formula, system, method, remark, thermodynamic charge-state transition energy (+2/+1) measured from the valence band top of 4H-SiC [eV], E_C − ε(+2/+1) of 4H-SiC [eV], "E(+2/+1) − E_V, with E_V of amorphous SiO2 [eV]", trap level (+2/+1) below E_C of a-SiO2 [eV]
an O vacancy near the interface of nitrided SiO2 on the polar faces of 4H-SiC, "4.3 Å into the amorphous SiO2 from interface 2, the C face, (000-1), of 4H-SiC against nitrided SiO2, at a site bonded to 2 Si", hybrid DFT (HSE06), one site in one model; a metastable level; not converged with the cell's size; this method missed its lab check, 1.00, 2.14, 3.31, 4.17